Calculated properties

Q: What does PET-MAD-S 1.6 (machine-learned potential) give for As1 Bi6 P1 Sc8 [Immm, orthorhombic]?
A: The vt (polycrystal) is 2.277 km s⁻¹ and the ΘD (elastic) is 256.9 K.

Q: What does r2SCAN+rVV10 give for substitutional Bi on the Sn site (Bi_Sn) (next to 6 S) in Nb1 S3 Se1 Sn1 [P3m1, trigonal] (site fraction 1/6)?
A: The substitution energy E_sub is 1.64 eV.